Calculated properties

1. MgGaON [No. 29]: r²SCAN (remark: signs depend on the cell's orientation) second-order NLO tensor element d31 -0.20 pm/V
2. TaCoRh [P63/mmc]: r²SCAN Weiss temperature 98 K